{"formula": "ordered AlP₀.₂₅As₀.₇₅", "sg": "I4̄2m, #121", "xc": "DFT (PBEsol)", "effective mass of electrons [m_0]": 0.30}
{"formula": "zinc-blende CdTe", "sg": "F-43m", "case": "+2.4% biaxial strain in the (001) plane", "xc": "DFT (PBE)", "effective mass of electrons [m_0]": 0.05, "expt.": "unstrained CdTe (zincblende, F-43m): electron mass 0.1 m_e"}
{"formula": "barium aluminum tantalate (Ba₂AlTaO₆)", "sg": "Fm3̄m, #225", "xc": "DFT (LDA)", "effective mass of electrons [m_0]": 0.77}
{"formula": "TiSnC2", "sg": "P-4m2", "xc": "DFT (PBEsol)", "effective mass of electrons [m_0]": 0.36}
{"formula": "zinc-blende ZnS", "sg": "F-43m", "case": "+2.4% biaxial strain in the (001) plane, other dimensions held", "xc": "DFT (PBEsol)", "effective mass of electrons [m_0]": 0.16, "expt.": "unstrained ZnS (zincblende, F-43m): electron mass 0.3 m_e (298 K)"}
{"formula": "ordered Ga₀.₅Al₀.₅N", "sg": "R3̄m, #166", "xc": "DFT (r2SCAN)", "effective mass of electrons [m_0]": 0.33}
{"formula": "cubic boron arsenide", "xc": "GFN1-xTB (tight binding)", "effective mass of electrons [m_0]": 0.35}
{"formula": "zinc-blende ZnSe", "sg": "F-43m", "case": "at 2 GPa", "xc": "DFT (PBEsol)", "effective mass of electrons [m_0]": 0.10, "expt.": "ZnSe (F-43m) at ambient pressure: electron mass 0.16 m_e (zone-centre band edge, estimated for 0 K)"}